First-principles data

We ran r2SCAN ΔSCF on a Zn atom (neighbours O at 1.93, 1.95 and 2.10 Å; H at 1.60 Å; nearest metal Ga at 2.78 Å; 1.6 Å from the defect) at interstitial H (charge -1; as H on metal; nearest metals Zn at 1.6 Å, Ga at 2.0 Å, Zn at 2.2 Å, Zn at 2.8 Å and Ga at 2.9 Å) in amorphous phase of InGaZnO$_{4}$ (3 K/ps quench) (remark: not checked against measurements; a learned potential made the glass; usually not the lowest form at this charge; without the cell's charged background, about 0.2 eV higher per unit of positive charge) and found that its XPS chemical shift ΔE$_{b}$ of the Zn 2p level relative to its mean in the defect-free film is 0.21 eV.